{"formula": "Ga2SeS", "sg": "R3m", "xc": "PBE+D3(BJ)", "cell parameter a [angstrom]": 3.682, "unit cell dimension c [angstrom]": 23.43, "ρ [g/cc]": 4.536, "average nearest-neighbor distance ⟨d_NN⟩ [angstrom]": 2.409, "average layer-to-layer distance [angstrom]": 7.810}